Q: What does rVV10 give for a neutral vacant Se site (site 1 of 4) in InGa3Se4 [#25] (32-atom cell, from the pure elements)?
A: The formation enthalpy is 2.7 eV.

Q: What does r2SCAN give for BaZn2AsSb [P4/nmm]?
A: The lattice parameter along the a axis is 4.905 Å, the c-axis lattice parameter is 10.16 Å, the mass density is 6.317 g cm⁻³, the average nearest-neighbor distance is 2.836 Å and the smallest interatomic separation is 2.636 Å.

Q: What does PET-OMat-S (machine-learned potential) give for NbWMo4(100) surface [#35] (9.5 Å film)?
A: The surface energy is 3.2 J m⁻².

Task: estimate the r2SCAN result for Zn substituting for In in InAu2Sb [Pm] (1 in 8).
Answer: DOS within ~0.4 eV of EF 0.384 states/eV per atom

Q: What does PBEsol give for Mg2Zn3S4Se [#8] (remark: without LO-TO splitting)?
A: The maximum zone-center phonon frequency (no LO-TO splitting) is 366 cm-1.

Q: What does PET-OMAD-S (machine-learned potential) give for Ta4CS5(100) surface [#12] (21.9 Å film)?
A: The surface energy is 0.3 J m⁻².

Task: estimate the r2SCAN result for TiSiO4 [P-421m].
Answer: computed E_gap 2.0 eV

Task: estimate the HSE06 result for ScSb(11-20) surface [#194] (8.2 Å film) (remark: doubtful: this k-mesh is coarse for a metal).
Answer: electron affinity (EA) 4.2 eV

Q: What does HSE06 give for NiNbP2(11-20) surface [#194] (8.4 Å film)?
A: The computed E_gap is 0.0 eV.

Task: estimate the HISS result for Ag substituting for Ti in TiNb2C2 [C2/c] (1 in 6).
Answer: DOS within ~0.4 eV of EF 0.330 states/eV per atom

Task: estimate the PBEsol result for VW4O12 [#139].
Answer: DOS within ~0.4 eV of EF 0.309 states/eV per atom, spin polarisation of the electronic states near the Fermi level 26.21 % and maximum spin magnetic moment on a single atom 1.995 Bohr magnetons

Task: estimate the r2SCAN result for a substitutional Mo impurity at the Nb site in β-W-type Nb3In (1 in 24).
Answer: DOS within ~0.4 eV of EF 1.168 states/eV per atom

Task: estimate the PBEsol result for the (11-20) surface of Zr4AsN2S [P-6m2] (8.4 Å film).
Answer: workfunction 3.3 eV

Q: What does LDA give for Pb2Sn4S3Se3 [#164] (remark: doubtful: it includes the strain energy of another functional's geometry)?
A: The formation enthalpy is -0.6 eV atom⁻¹.

Task: estimate the PBEsol result for a substitutional P impurity at the C site (next to 6 Ta) in Zr2Ta2MoC5 [#12] (1 in 15).
Answer: substitution energy 1.4 eV

Q: What does r2SCAN give for V2Au(001) surface [#12] (11.8 Å film)?
A: The surface energy is 1.7 J m⁻².

Task: estimate the HSE06 result for Zr2In [#12] (remark: doubtful: it includes the strain energy of another functional's geometry).
Answer: formation enthalpy -0.3 eV atom⁻¹

Task: estimate the PBEsol result for the (010) surface of Fe2Pt2PdNi [Cm] (7.6 Å film).
Answer: workfunction 5.0 eV

Task: estimate the r²SCAN+D3(BJ) result for a substitutional Mo impurity at the Nb site in Nb3Te4 [#176] (1 in 12).
Answer: DOS within ~0.4 eV of EF 0.382 states/eV per atom

Task: estimate the PBEsol result for a neutral In-on-Sc antisite defect (site 2 of 2) in Sc2InAl2N5 [#44] (50-atom cell).
Answer: computed widest band gap in the vicinity of the Fermi level 1.539 eV and computed energy separation between the highest filled and lowest empty states 1.539 eV

Task: estimate the AM05 result for Pd4Ag [R-3m].
Answer: DOS within ~0.4 eV of EF 1.452 states/eV per atom

Task: estimate the PBEsol result for ZrRuCoGa [F-43m].
Answer: DOS within ~0.4 eV of EF 0.283 states/eV per atom

Task: estimate the HSE06 result for a neutral vacant Mg site (20-fold site) in Mg3Ag2Al7 [#166] (48-atom cell, from the pure elements) (remark: doubtful: it includes the strain energy of another functional's geometry).
Answer: formation enthalpy 1.0 eV

Task: estimate the HSE06 result for Y2VO5 [#15] (remark: doubtful).
Answer: computed widest band gap in the vicinity of the Fermi level 2.779 eV